Calculated properties

* Y2MgSe4 [P-6m2]: HSE06 calculated band gap 2.4 eV